Task: estimate the r²SCAN+rVV10 result for Ca and Zr co-doped wurtzite GaN (8.33% and 8.33% of cation sites, respectively) ((0001) film, biaxial strain ε = +2%, one quasi-random cation arrangement in a Ga40Ca4Zr4N48 cell).
Answer: effective coordination number of Ga 3.9, mean bond length of Ga 1.971 Å, effective coordination number of Ca 4.0, mean bond length of Ca 2.291 Å, effective coordination number of Zr 4.1 and mean bond length of Zr 2.091 Å

Q: What does r²SCAN+rVV10 give for GaN in the flat-layer P6_3/mmc-type hexagonal structure (planarity imposed), 33.3% of cation sites occupied by Er (cell and ions relaxed to zero stress, single Ga32Er16N48 SQS cell)?
A: The effective coordination number of Ga is 3.7, the mean bond length of Ga is 1.989 Å, the effective coordination number of Er is 4.6, the mean bond length of Er is 2.243 Å, the effective coordination number of N is 3.6 and the mean bond length of N is 2.049 Å.

Q: What does r²SCAN+rVV10 give for Mg and Sn co-doped wurtzite GaN (4.17% and 4.17% of cation sites, respectively) (cell and ions relaxed to zero stress, single Ga44Mg2Sn2N48 SQS cell)?
A: The effective coordination number of Ga is 4.0, the mean bond length of Ga is 1.946 Å, the effective coordination number of Mg is 4.0, the mean bond length of Mg is 2.041 Å, the effective coordination number of Sn is 4.0 and the mean bond length of Sn is 2.047 Å.

Q: What does r²SCAN+rVV10 give for wurtzite GaN with B on 4.17% of the cation sites ((0001) film at -2% biaxial strain, one quasi-random Ga46B2N48 cell)?
A: The effective coordination number of Ga is 4.0, the mean bond length of Ga is 1.922 Å, the effective coordination number of B is 4.0, the mean bond length of B is 1.637 Å, the effective coordination number of N is 3.8 and the mean bond length of N is 1.897 Å.

Q: What does r²SCAN+rVV10 give for polar orthorhombic (Pca21) Hf0.5Zr0.5O2 with Ga on 6.25% of the cation sites and compensating vacancies on 1.56% of the O sites (clamped to the polar phase's (001) plane at +2% biaxial strain, in its own lowest orientation, one quasi-random Hf15Zr15Ga2O63 cell)?
A: The effective coordination number of Ga is 4.9, the mean bond length of Ga is 1.966 Å, the effective coordination number of Hf is 6.5, the mean bond length of Hf is 2.132 Å, the effective coordination number of Zr is 6.4 and the mean bond length of Zr is 2.142 Å.

Q: What does r²SCAN+rVV10 give for Y-substituted GaN in the zinc blende structure, with an Y cation site fraction of 4.17% (cell and ions relaxed to zero stress, single Ga46Y2N48 SQS cell)?
A: The effective coordination number of Ga is 4.0, the mean bond length of Ga is 1.949 Å, the effective coordination number of Y is 4.0, the mean bond length of Y is 2.186 Å, the effective coordination number of N is 3.9 and the mean bond length of N is 1.953 Å.

Q: What does r²SCAN+rVV10 give for Ga-doped m-ZrO2 (P21/c), 6.25 cat% Ga, with 1.56% compensating O vacancies (polar-phase (111) in-plane lattice, ε_∥ = +3%, this phase in its lowest-energy epitaxial orientation, single quasirandom Zr30Ga2O63 supercell)?
A: The effective coordination number of Ga is 5.1, the mean bond length of Ga is 1.993 Å, the effective coordination number of Zr is 6.6, the mean bond length of Zr is 2.138 Å, the effective coordination number of O is 3.3 and the mean bond length of O is 2.127 Å.

Q: What does r²SCAN+rVV10 give for Li/Nb co-doped rocksalt GaN with 8.33% Li and 8.33% Nb on the cation sites (cell and ions relaxed to zero stress, single Ga40Li4Nb4N48 SQS cell)?
A: The effective coordination number of Ga is 5.8, the mean bond length of Ga is 2.101 Å, the effective coordination number of Nb is 5.4, the mean bond length of Nb is 2.071 Å, the effective coordination number of Li is 5.9 and the mean bond length of Li is 2.216 Å.

Task: estimate the r²SCAN+rVV10 result for layered hexagonal (held flat) Ga0.75Sc0.25N with Al on 33.3% of the cation sites (stress-free, one quasi-random Ga20Al16Sc12N48 cell).
Answer: effective coordination number of Ga 4.2, mean bond length of Ga 1.999 Å, effective coordination number of Al 4.3, mean bond length of Al 1.960 Å, effective coordination number of Sc 4.8 and mean bond length of Sc 2.116 Å

Q: What does r²SCAN+rVV10 give for wurtzite GaN with 8.33% Gd on the cation sublattice ((0001) film, biaxial strain ε = -2%, one quasi-random cation arrangement in a Ga44Gd4N48 cell)?
A: The effective coordination number of Ga is 4.0, the mean bond length of Ga is 1.935 Å, the effective coordination number of Gd is 4.0, the mean bond length of Gd is 2.208 Å, the effective coordination number of N is 3.8 and the mean bond length of N is 1.943 Å.

Task: estimate the r²SCAN+rVV10 result for wurtzite GaN with 8.33% La on the cation sublattice ((0001) film, biaxial strain ε = -1%, one quasi-random cation arrangement in a Ga44La4N48 cell).
Answer: effective coordination number of Ga 4.0, mean bond length of Ga 1.947 Å, effective coordination number of La 4.0, mean bond length of La 2.314 Å, effective coordination number of N 3.8 and mean bond length of N 1.952 Å

Task: estimate the r²SCAN+rVV10 result for Mg and Ge co-doped wurtzite GaN (4.17% and 4.17% of cation sites, respectively) (cell and ions relaxed to zero stress, single Ga44Mg2Ge2N48 SQS cell).
Answer: effective coordination number of Ga 4.0, mean bond length of Ga 1.944 Å, effective coordination number of Mg 4.0, mean bond length of Mg 2.036 Å, effective coordination number of Ge 4.0 and mean bond length of Ge 1.878 Å

Task: estimate the r²SCAN+rVV10 result for halite-structured GaN with a cation-site Zn occupancy of 2.08% and an anion-site O occupancy of 2.08% (cell and ions relaxed to zero stress, single Ga47ZnN47O SQS cell).
Answer: effective coordination number of Ga 6.0, mean bond length of Ga 2.104 Å, effective coordination number of Zn 6.0, mean bond length of Zn 2.184 Å, effective coordination number of N 6.0 and mean bond length of N 2.104 Å

Task: estimate the r²SCAN+rVV10 result for GaN in the flat-layer P6_3/mmc-type hexagonal structure (planarity imposed), 8.33% of cation sites occupied by Sc (pinned to the wurtzite polymorph's (0001) surface mesh, biaxial in-plane strain of 0%, cation disorder from a single Ga44Sc4N48 SQS).
Answer: effective coordination number of Ga 3.0, mean bond length of Ga 1.844 Å, effective coordination number of Sc 4.1, mean bond length of Sc 2.041 Å, effective coordination number of N 3.0 and mean bond length of N 1.854 Å

Q: What does r²SCAN+rVV10 give for Ca and Sn co-doped wurtzite GaN (12.5% and 12.5% of cation sites, respectively) (cell and ions relaxed to zero stress, single Ga36Ca6Sn6N48 SQS cell)?
A: The effective coordination number of Ga is 3.9, the mean bond length of Ga is 1.955 Å, the effective coordination number of Sn is 4.0, the mean bond length of Sn is 2.064 Å, the effective coordination number of Ca is 4.0 and the mean bond length of Ca is 2.265 Å.

Q: What does r²SCAN+rVV10 give for P42/nmc tetragonal ZrO2 containing 3.12% gallium and 3.12% tantalum on the metal sites (cell and ions relaxed to zero stress, single Zr30GaTaO64 SQS cell)?
A: The effective coordination number of Ga is 4.0, the mean bond length of Ga is 1.896 Å, the effective coordination number of Zr is 6.6, the mean bond length of Zr is 2.149 Å, the effective coordination number of Ta is 5.1 and the mean bond length of Ta is 1.976 Å.

Q: What does r²SCAN+rVV10 give for rock salt GaN with Sc on 25% of the cation sites (stress-free, one quasi-random Ga36Sc12N48 cell)?
A: The effective coordination number of Ga is 5.9, the mean bond length of Ga is 2.124 Å, the effective coordination number of Sc is 6.0, the mean bond length of Sc is 2.192 Å, the effective coordination number of N is 5.9 and the mean bond length of N is 2.139 Å.

Task: estimate the r²SCAN+rVV10 result for gallium-doped TiO2 anatase with interstitial lithium (1 Ga in place of Ti and 1 Li_int in 8 formula units) (most stable of the configurations tested, unstressed, P222 space group) (remark: not checked against measurements).
Answer: effective coordination number of Ga 6, largest displacement of Ga from its ideal site 0.00 Å, largest displacement of O from its ideal site 0.06 Å, mean bond length of Li 1.888 Å, shortest bond of Li 1.887 Å and effective coordination number of Li 4

Q: What does r²SCAN+rVV10 give for GaN in the flat-layer P6_3/mmc-type hexagonal structure (planarity imposed), 16.7% of cation sites occupied by Lu (cell and ions relaxed to zero stress, single Ga40Lu8N48 SQS cell)?
A: The effective coordination number of Ga is 3.6, the mean bond length of Ga is 1.966 Å, the effective coordination number of Lu is 4.7, the mean bond length of Lu is 2.192 Å, the effective coordination number of N is 3.6 and the mean bond length of N is 1.993 Å.

Task: estimate the r²SCAN+rVV10 result for wurtzite GaN with 2.08% B on the cation sublattice (cell and ions relaxed to zero stress, single Ga47BN48 SQS cell).
Answer: effective coordination number of Ga 4.0, mean bond length of Ga 1.942 Å, effective coordination number of B 4.0, mean bond length of B 1.660 Å, effective coordination number of N 3.9 and mean bond length of N 1.930 Å

Task: estimate the r²SCAN+rVV10 result for zinc blende GaN with Zn on 16.7% of the cation sites and Si on 16.7% of the cation sites (stress-free, one quasi-random Ga32Zn8Si8N48 cell).
Answer: effective coordination number of Ga 3.9, mean bond length of Ga 1.937 Å, effective coordination number of Si 3.9, mean bond length of Si 1.770 Å, effective coordination number of Zn 3.9 and mean bond length of Zn 2.005 Å

Task: estimate the r²SCAN+rVV10 result for GaN in the flat-layer P6_3/mmc-type hexagonal structure (planarity imposed), 16.7% of cation sites occupied by Gd (pinned to the wurtzite polymorph's (0001) surface mesh, biaxial in-plane strain of +3%, cation disorder from a single Ga40Gd8N48 SQS).
Answer: effective coordination number of Ga 3.4, mean bond length of Ga 1.932 Å, effective coordination number of Gd 4.5, mean bond length of Gd 2.256 Å, effective coordination number of N 3.1 and mean bond length of N 1.951 Å

Q: What does r²SCAN+rVV10 give for Mg and Hf co-doped wurtzite GaN (8.33% and 8.33% of cation sites, respectively) ((0001) film, biaxial strain ε = 0%, one quasi-random cation arrangement in a Ga40Mg4Hf4N48 cell)?
A: The effective coordination number of Ga is 4.0, the mean bond length of Ga is 1.949 Å, the effective coordination number of Mg is 4.0, the mean bond length of Mg is 2.057 Å, the effective coordination number of Hf is 4.0 and the mean bond length of Hf is 2.040 Å.

Q: What does r²SCAN+rVV10 give for Zn and Zr co-doped wurtzite GaN (16.7% and 16.7% of cation sites, respectively) (cell and ions relaxed to zero stress, single Ga32Zn8Zr8N48 SQS cell)?
A: The effective coordination number of Ga is 3.9, the mean bond length of Ga is 1.952 Å, the effective coordination number of Zn is 3.9, the mean bond length of Zn is 2.034 Å, the effective coordination number of Zr is 4.0 and the mean bond length of Zr is 2.065 Å.

Task: estimate the r²SCAN+rVV10 result for wurtzite GaN with Y on 8.33% of the cation sites ((0001) film at 0% biaxial strain, one quasi-random Ga44Y4N48 cell).
Answer: effective coordination number of Ga 4.0, mean bond length of Ga 1.952 Å, effective coordination number of Y 4.0, mean bond length of Y 2.200 Å, effective coordination number of N 3.9 and mean bond length of N 1.961 Å